First-principles data

With vdW-DF-cx, we obtain for the (100) surface of NbRbFr2Te4 [I-42m, No. 121] (18.4 Å thick) (remark: doubtful: it includes the strain energy of another functional's geometry) a γ_surf of 0.19 J m-2. Calculations on the (001) surface of Al2V5 [C2/m, No. 12] (6.6 Å thick) with r2SCAN-L (remark: doubtful: it includes the strain energy of another functional's geometry) yield a γ_surf of 2.52 J m-2. With N12, we obtain for the (101) surface of Co2RhHf3 [P4/mmm, No. 123] (11.9 Å thick) (remark: doubtful: it includes the strain energy of another functional's geometry) a γ_surf of 2.33 J m-2. With PBEsol, we obtain for the (11-20) surface of Cu3NiCo2 [P3m1, No. 156] (4.9 Å thick) a γ_surf of 2.35 J m-2. Calculations on the (10-11) surface of RhPd4 [R-3m] (7.1 Å film) with rev-vdW-DF2 (remark: doubtful: it includes the strain energy of another functional's geometry) yield a γ_surf of 2.04 J m-2. With HISS, we obtain for the (110) surface of Zn4TaZr5 [P4/mmm, No. 123] (4.7 Å thick) (remark: doubtful: it includes the strain energy of another functional's geometry) a γ_surf of 1.95 J m-2. With r2SCAN, we obtain for the (010) surface of Ga2Ca3Ge2 [Immm, No. 71] (8.9 Å thick) a γ_surf of 1.05 J m-2. Calculations on the (11-20) surface of WMnBaO6 [P312, No. 149] (5.1 Å thick) with HSE06 yield a γ_surf of 0.63 J m-2. With LDA, we obtain for the (10-10) surface of stage-1 LiC6 (7.5 Å thick) (remark: doubtful: it includes the strain energy of another functional's geometry) a γ_surf of 4.23 J m-2. With r2SCAN, we obtain for the (110) surface of TmPtSb [F-43m] (4.6 Å film) a γ_surf of 0.90 J m-2. With WC, we obtain for the (001) surface of Lu2Te3 (lutetium sesquitelluride) [Fddd, No. 70] (12.6 Å thick) (remark: doubtful: it includes the strain energy of another functional's geometry) a γ_surf of 0.43 J m-2. With r2SCAN+SOC, we obtain for the (110) surface of CuY3 [P4/mmm, No. 123] (4.9 Å thick) (remark: doubtful: it includes the strain energy of another functional's geometry) a γ_surf of 0.95 J m-2. With r2SCAN, we obtain for the (010) surface of ZnBeS2 [Cm, No. 8] (9.0 Å thick) a γ_surf of 0.57 J m-2. Calculations on the (10-10) surface of Al6Zn2Rh [P-62m, No. 189] (12.3 Å thick) with HSE03 (remark: doubtful: it includes the strain energy of another functional's geometry) yield a γ_surf of 0.85 J m-2. With MS1, we obtain for the (100) surface of CrMo8W2 [C2/m, No. 12] (7.6 Å thick) (remark: doubtful: it includes the strain energy of another functional's geometry) a γ_surf of 3.75 J m-2. With TM, we obtain for the (11-20) surface of YKO2 [P63/mmc, No. 194] (3.4 Å thick) (remark: doubtful: it includes the strain energy of another functional's geometry) a γ_surf of 1.03 J m-2.